First-principles data

At the r²SCAN level, O interstitial near SiO2 on polar-face 4H-SiC (5.0 Å from interface 2 on the amorphous SiO2 side, C face (000-1) of 4H-SiC, q = 0: 2 Si bonds, q = -2: 2 Si bonds) (remark: one site in one model; shallow levels aren't counted; includes a wider rearrangement of the stack; the defect moves or rebonds away from this site; its depth differs with its charge) shows a thermodynamically stable charge state with E_F at the 4H-SiC valence band maximum of 0.00 e and a stable charge state at the CBM of 4H-SiC of -2 e.